{"compound": "body-centered cubic vanadium", "method": "DFT-r2SCAN", "density of states within about 0.2 eV of the Fermi level [states/eV per atom]": 1.691, "mean Fermi velocity [10⁵ m/s]": 4.065}
{"compound": "Pd2GeSi", "space_group": "Pmm2, #25", "method": "DFT-PBEsol", "density of states within about 0.2 eV of the Fermi level [states/eV per atom]": 0.422, "mean Fermi velocity [10⁵ m/s]": 6.773}
{"compound": "PtRu2CoSi4", "space_group": "Pm, #6", "method": "DFT-PBEsol", "density of states within about 0.2 eV of the Fermi level [states/eV per atom]": 0.296, "spin polarisation near the Fermi level [%]": -5.13, "largest spin moment on one atom [μB]": 0.224}
{"compound": "TaMnB2", "space_group": "Amm2, #38", "system": "ε_biax = -0.75% in the (010) plane", "method": "DFT-PBEsol", "density of states within about 0.2 eV of the Fermi level [states/eV per atom]": 0.539, "mean Fermi velocity [10⁵ m/s]": 3.096, "spin polarisation near the Fermi level [%]": 34.34, "largest spin moment on one atom [μB]": 1.625, "energy relative to the unstrained cell [meV/atom]": 1.902, "mean in-plane stress, positive in tension [GPa]": -3.954}
{"compound": "TiVGe2", "space_group": "Pmm2", "system": "+0.75% shear strain between [001] and [010]", "method": "DFT-PBEsol", "density of states within about 0.2 eV of the Fermi level [states/eV per atom]": 0.669, "mean Fermi velocity [10⁵ m/s]": 3.908}
{"compound": "GaSn", "space_group": "Imm2, #44", "system": "ε_biax = +2% in the (001) plane", "method": "DFT-PBE", "density of states within about 0.2 eV of the Fermi level [states/eV per atom]": 0.504, "energy relative to the unstrained cell [meV/atom]": 3.738, "mean in-plane stress, positive in tension [GPa]": 1.232}
{"compound": "Sc2YN3", "space_group": "P-3m1, #164", "system": "lattice fixed to that of Sc2InN3", "method": "DFT (LDA)", "density of states within about 0.2 eV of the Fermi level [states/eV per atom]": 0.037}
{"compound": "Bi4Sn", "space_group": "I4/mmm, #139", "method": "DFT-PBEsol", "remark": "doubtful: the k-mesh, or the interpolation on it, may be too coarse", "density of states within about 0.2 eV of the Fermi level [states/eV per atom]": 0.614}
{"compound": "Nb5CN4", "space_group": "R-3m", "system": "at 9 GPa", "method": "DFT-r2SCAN", "density of states within about 0.2 eV of the Fermi level [states/eV per atom]": 0.392}
{"compound": "TaIrSi2", "space_group": "Pmn21", "system": "+3% biaxial strain in the (001) plane", "method": "DFT-PBE", "density of states within about 0.2 eV of the Fermi level [states/eV per atom]": 0.452, "energy relative to the unstrained cell [meV/atom]": 22.39, "mean in-plane stress, positive in tension [GPa]": 7.741}
{"compound": "Au3Ag3Sn2", "space_group": "Pmm2, #25", "method": "rSCAN", "density of states within about 0.2 eV of the Fermi level [states/eV per atom]": 0.254}
{"compound": "GeSi2C2", "space_group": "R3m, #160", "method": "TPSS", "density of states within about 0.2 eV of the Fermi level [states/eV per atom]": 0.243}
{"compound": "Pt3NiGe2Si2", "space_group": "Pm, #6", "system": "ε_biax = -2.4% in the (001) plane", "method": "DFT-PBE", "density of states within about 0.2 eV of the Fermi level [states/eV per atom]": 0.319, "energy relative to the unstrained cell [meV/atom]": 13.11, "mean in-plane stress, positive in tension [GPa]": -5.712}
{"compound": "NbCrSi", "space_group": "P-62m, #189", "method": "DFT-PBE", "density of states within about 0.2 eV of the Fermi level [states/eV per atom]": 0.538}
{"compound": "KFe2As2", "space_group": "I4/mmm, #139", "system": "+1% [100] uniaxial strain", "method": "DFT-PBE", "density of states within about 0.2 eV of the Fermi level [states/eV per atom]": 0.825, "spin polarisation near the Fermi level [%]": -65.80, "largest spin moment on one atom [μB]": 0.844}
{"compound": "1T-titanium diselenide", "method": "TPSS", "density of states within about 0.2 eV of the Fermi level [states/eV per atom]": 0.297, "mean Fermi velocity [10⁵ m/s]": 4.169}